Simulation summary

Crystal	Case	Theory	Remark	Stable charge state across the 4H-SiC band gap [e]
undercoordinated C site (three Si neighbors, one dangling bond) to which F has been added near the boundary between SiO2 and the polar planes of 4H-SiC (model 2)	interface 2 (SiO2 on the carbon face, (000-1), of 4H-SiC), 0.9 Å into the 4H-SiC	HISS	one site in one model; shallow levels aren't counted; a lower structure may be missing	0.00
substitutional C on the Si site near the Al2O3/4H-SiC(0001) interface	depth 5.9 Å in 4H-SiC from interface 1, Si-face (0001) 4H-SiC/Al2O3, 4-fold C-coordinated site	HISS	one site in one model; shallow levels aren't counted	0.00